Calculated properties

GGA-PBE predicts that Ca₃Hg₃AsP₂ (P6̄2m) (remark: doubtful: the cell and its end members may not have kept one structure) has an energy of mixing from CaHgP and CaHgAs in the P-62m structure of 1.449 meV/atom.